At the rev-vdW-DF2 level, the band of the Si-H stretch of SiH bonded to Ge and two Si (one mode per cell) at the reacting site after the step SiH2Cl2(g) → SiHCl2* + H* (at two bonded surface atoms (bare Ge and bare Ge)) on H/Si(110) (H-capped everywhere but the reacting site) (1.3 nm² cell) (remark: the product may have lower forms) shows an average length of the bonds undergoing the stretching vibration of 1.505 Å.
According to PBE0-D3(BJ), the gas-phase reaction SiH3(NEt2) + HF → SiH2F(NEt2) + H2 has an enthalpy of reaction at 298 K of -135.6 kJ/mol and a ΔS of reaction at T = 298 K and p = 1 bar of -30 J/(mol K).
At the ωB97X-D3(BJ) level, gaseous IrOBr (name: bromooxoiridium) shows an Ir Hirshfeld charge of 0.22 e, an O Hirshfeld charge of -0.16 e and a Br Hirshfeld charge of -0.06 e.
At the PBE0-D3(BJ) on r2SCAN+rVV10 geometries level, the reaction Zr-O + H2O → Zr-OH + H-O of one molecule with one Zr-O bond in amorphous-phase ZrO<sub>2</sub> (at one 2.05 Å bond picked as typical, with the attacked Zr bonded to 6 O, and the leaving O to 3 Zr at angles of 99° and 125° to the bond) (remark: the same calculation in r2SCAN+rVV10 missed its lab check on reaction energies; a learned potential made the glass; other bonds change too; the search is unsure in glasses with a metal; the attacked bond doesn't fully break) shows a ΔE<sub>rxn</sub> (vs. free molecule + empty glass, negative = favourable) of 0.16 eV.
According to ωB97X-D3(BJ), the gas-phase abstraction Ru(dmpd)2 + CH3 → Ru(CH3C(CH2)CHC(CH2)CH2)(dmpd) + CH4 (dmpd: 2,4-dimethylpentadienyl) has a C–H interatomic distance for the bond that reacts in the first reactant of 1.10 Å, a BO_Mayer(C–H) of the reacting bond in reactant 1 of 0.95, a Hirshfeld charge q_Ru in reactant 1 of 0.38 e and a partial charge on the reacting carbon atom of the first reactant (Hirshfeld) of -0.11 e.
At the RPBE level, germanium [Fd-3m] (in shear on (111) along [11-2], other stresses relaxed) shows a Cauchy shear stress τ under 21% shear deformation of 4.77 GPa, a Cauchy shear stress τ under 24.5% shear deformation of 4.94 GPa, a Cauchy shear stress τ under 28% shear deformation of 4.96 GPa and a Cauchy shear stress τ under 31.5% shear deformation of 4.86 GPa.
At the PBEsol ΔSCF on r2SCAN+rVV10 geometries level, a C atom (in a molecule with no bond to the surface; bonded to 2 H, C and Ru; one of 2 alike) of intact adsorbed (2,4-dimethylpentadienyl)(ethylcyclopentadienyl)ruthenium on α-cristobalite SiO<sub>2</sub> (101) with silanol number α<sub>OH</sub> = 4.9 nm⁻² (single silanols) (coverage 0.61 per nm²) (remark: not checked against measurements) shows a core-level C 1s binding-energy shift (relative to C bonded to 2 H, C and Ru in gaseous Ru(EtCp)(dmpd)) of 0.07 eV.
According to TASK on r2SCAN geometries, Si<sub>3</sub>Ge:Al (P-4m2, [Al] = 7.5×10²⁰ cm⁻³, 2.08% of Si sites) (ordered alloy, periodic array of neutral dopants, site beside 2 Si and 2 Ge, at the undoped r2SCAN lattice, site symmetry mm2, no spin-orbit coupling) (remark: the same calculation in HSE06 missed its lab check; another form is close in energy, and other methods may prefer it) has a hole conductivity effective mass of 0.322 m0 and an unscreened plasma frequency of 1.80 eV.
According to ωB97M-V/SMD//B3LYP-D4 with 12 explicit outer waters, aqueous [Ga(C6H5N3)(OH)(H2O)4]²⁺ (octahedral, singlet, ligand bound by 1 ring N, protonated at ring N; ligand, in any protonation state: benzotriazole) has a sum of IAO charges on the outer-shell water molecules of 0.51 e.
According to LAK, CaRhSn<sub>2</sub> [Cmcm] (r2SCAN structure, axes a < c < b) has a ρ₀λ product along a (constant mean free path approximation) of 15.4 ×10⁻¹⁶ Ω m², a resistivity–mean free path product for transport along b, constant-λ approximation of 25.8 ×10⁻¹⁶ Ω m², a ρ₀λ product along c (constant mean free path approximation) of 21.1 ×10⁻¹⁶ Ω m² and a resistivity times electron mean free path (same λ for all states, from the directional mean of the conductivity) of 19.8 ×10⁻¹⁶ Ω m².
At the rev-vdW-DF2 level, CHCHCHCHCHCC adsorbed on Cu(111) shows a net QTAIM charge on the adsorbate of -0.98 e, a work function change upon adsorption at one adsorbate per 0.9 nm² of -0.74 eV and a highest harmonic vibrational frequency of the adsorbate of 3059 cm⁻¹.
According to PBEsol ΔSCF on r2SCAN geometries, a defect pair of interstitial O and Si replacing Hf in m-hafnium oxide (charge 0, on the O site with 4 Hf at 2.14 to 2.25 Å, atom: O with 1 O at 1.44 Å, 1 Si at 1.83 Å and 2 Hf at 2.30 to 2.74 Å, part of the defect) (remark: such values missed their lab check) has an O 1s core-level binding energy shift relative to the average over O sites in the perfect crystal of 2.53 eV.
At the harmonic transition-state theory on optB88-vdW//rev-vdW-DF2 level, the H-transfer step from adsorbed HCHO to the Mo(321) surface, HCHO* → HCO* + H* (remark: the same calculation in rev-vdW-DF2 missed its lab check on barriers) shows a base-10 logarithm of the forward reaction rate constant in s⁻¹ at 200 °C of 8.8, a base-10 logarithm of the forward reaction rate constant in s⁻¹ at 300 °C of 9.6, a base-10 logarithm of the forward reaction rate constant in s⁻¹ at 400 °C of 10.1, a log10 of the reverse rate constant in s⁻¹ at 300 °C, per site at unit coverages of 5.0 and a reactive sticking coefficient at 300 °C (log10) of 0.0.
According to HSE06 (relaxed in HSE06), one added water molecule (whole or as two hydroxyls) in amorphous In-Zn oxide (In:Zn = 1:2) (at a site beside a void where it rests at charge 0 as two hydroxyls, with O bonded to Zn at 1.96 Å, Zn at 1.99 Å, In at 2.21 Å, and O bonded to Zn at 1.95 Å, Zn at 2.11 Å) (remark: a learned potential made the glass; not checked against measurements, and a related check on crystals missed; one site in one model) has a relative energy of the two-OH form (intact molecule taken as zero) of -0.13 eV.
According to r2SCAN+rVV10, wurtzite AlN with Sc on 41.7% of the cation sites ((0001) film at +3% biaxial strain, one quasi-random Al28Sc20N48 cell, lowest unconstrained path found for polarization reversal in 48 formula units) (remark: not checked against measurements) has a switching barrier E<sub>b</sub> of 23.0 meV per formula unit.
At the ωB97M-V with measured sublimation enthalpies and rev-vdW-DF2's formation energy of the solid level, the reaction of 2 RuH<sub>2</sub>(PF<sub>3</sub>)<sub>4</sub>(g) with 9 SiH<sub>2</sub>Cl<sub>2</sub>(g) to give Ru<sub>2</sub>Si<sub>3</sub>(s), 6 SiHCl<sub>3</sub>(g), 8 PF<sub>3</sub>(g) and 8 H<sub>2</sub>(g) (remark: this method missed its lab check) shows an enthalpy of reaction at 298 K of 0.10 eV.
At the RPBE//rev-vdW-DF2 level, the surface reaction CH<sub>3</sub>C(C)CHC(C)CH<sub>3</sub>_ads → CH<sub>3</sub>C(C)CH_ads + CH<sub>3</sub>CC_ads on Ru(0001) with an O precoverage of 9.8 × 10¹⁴ atoms/cm² (1.02 nm² cell) (remark: not checked against measurements) shows a surface reaction energy ΔE, each adsorbate in its own cell of 1.47 eV.
According to HSE06, fluorine substituting for oxygen in amorphous Ga<sub>2</sub>O<sub>3</sub> (at an O site originally bonded to Ga at 1.83 Å, Ga at 1.91 Å, Ga at 1.92 Å) (remark: a learned potential made the glass; not checked against measurements; one site in one model) has an energy of the oxygen vacancy filling reaction with half a molecule of F<sub>2</sub> (defect charge 0 unfilled and +1 filled, Fermi level at the conduction band minimum, negative if favoured) of -3.39 eV and an energy of the oxygen vacancy filling reaction with half a molecule of F<sub>2</sub> (defect charge +2 unfilled and +1 filled, Fermi level at the conduction band minimum, negative if favoured) of -4.75 eV.
According to ωB97M-V//ωB97X-D3(BJ), the gas-phase dissociation MeNH2⁺ → NHMe + H⁺ (parent molecule: methylamine) (remark: not checked against measurements) has a D(0 K) of 8.72 eV.
According to HSE06 on r2SCAN geometries, an O atom (bonded to 2 In and 2 Ga; 2.52 Å from the defect) at interstitial H (charge -1; as H on metal; nearest metals In at 1.9 Å, In at 2.0 Å, Ga at 3.2 Å, Ga at 3.3 Å and In at 3.3 Å) in amorphous In-Ga-Zn-O (In:Ga:Zn = 2:1:1) (remark: such values missed their lab check; a learned potential made the glass; usually not the lowest form at this charge) has a ¹⁷O NMR quadrupolar coupling parameter C_Q of 4.36 MHz.
At the B2GP-PLYP-D3(BJ)//ωB97X-D3(BJ) level, the gas-phase dissociation AgCl(CNMe) → AgCl + CNMe (CNMe: methyl isocyanide) (remark: not checked against measurements) shows a BDE(0 K) of 1.75 eV.
According to ωB97M-V//ωB97X-D3(BJ), the gas-phase dissociation SnMe2Cl2⁻ → SnMeCl2 + CH3⁻ (remark: not checked against measurements) has a D(0 K) of 4.00 eV.
At the r2SCAN+rVV10 level, threefold-coordinated Si with back bonds to one Ge, one O and one Si near the interface of HfO<sub>2</sub>/SiO<sub>2</sub> on Si-strained Si<sub>0.75</sub>Ge<sub>0.25</sub>(001) (0.6 Å into the Si0.75Ge0.25 from interface 1, the upper (001) face of Si0.75Ge0.25 against SiO2, total charge 0, reaction: Si• + H2 → Si-H + H) (remark: one path at one site in one model; the released atom ends up bonded, not free; the same calculation in HSE06 missed its lab check) shows an E<sub>TS</sub> − E<sub>IS</sub> of 0.80 eV.
According to r2SCAN ΔSCF on r2SCAN+rVV10 geometries, a C atom (bonded to 2 H, C and Ga) of intact adsorbed GaEt3 on TiN(100) (clean surface) (coverage 0.86 per nm²) (remark: its lab check passed, but had no case like this; the hole is probably overscreened in this small cell) has a C 1s core-level binding energy (CLBE, Fermi-level reference, aligned to one measured peak) of 284.79 eV.